{"formula": "InTi2HfC", "sg": "P4/mmm, #123", "xc": "DFT-r2SCAN", "states at Fermi level with spin-orbit coupling [per eV per atom]": 0.52}
{"formula": "BiRh2La", "sg": "R-3m, #166", "xc": "DFT-r2SCAN", "states at Fermi level with spin-orbit coupling [per eV per atom]": 0.74}
{"formula": "Re4Zr9P", "sg": "P6_3/mmc, #194", "xc": "DFT-r2SCAN", "states at Fermi level with spin-orbit coupling [per eV per atom]": 0.94}
{"formula": "YPdPtIn", "sg": "P-6m2", "xc": "DFT-r2SCAN", "states at Fermi level with spin-orbit coupling [per eV per atom]": 0.59}
{"formula": "ZnPt4Sc3", "sg": "P4/mmm, #123", "xc": "DFT-r2SCAN", "states at Fermi level with spin-orbit coupling [per eV per atom]": 0.38, "cohesive energy with spin-orbit coupling [eV/atom]": 5.39}
{"formula": "In2Au2Y", "sg": "Pmmn, #59", "xc": "DFT-r2SCAN", "states at Fermi level with spin-orbit coupling [per eV per atom]": 0.25}
{"formula": "PtPd3Si4", "sg": "Pm, #6", "xc": "DFT-r2SCAN", "states at Fermi level with spin-orbit coupling [per eV per atom]": 0.25}
{"formula": "RbRhPuS3", "sg": "P21/m", "xc": "r²SCAN+rVV10", "states at Fermi level with spin-orbit coupling [per eV per atom]": 0.58}
{"formula": "In5Te", "sg": "Cmmm, #65", "xc": "DFT-r2SCAN", "states at Fermi level with spin-orbit coupling [per eV per atom]": 0.43}
{"formula": "PtCo2", "sg": "I4/mmm, #139", "xc": "DFT-r2SCAN", "states at Fermi level with spin-orbit coupling [per eV per atom]": 0.78, "cohesive energy with spin-orbit coupling [eV/atom]": 4.85}
{"formula": "NbHf4N5", "sg": "I4/m, #87", "xc": "DFT-r2SCAN", "states at Fermi level with spin-orbit coupling [per eV per atom]": 0.22, "cohesive energy with spin-orbit coupling [eV/atom]": 7.19}
{"formula": "Mn8Ta3Sc", "sg": "Cm, #8", "xc": "DFT-r2SCAN", "states at Fermi level with spin-orbit coupling [per eV per atom]": 0.68, "cohesive energy with spin-orbit coupling [eV/atom]": 4.43}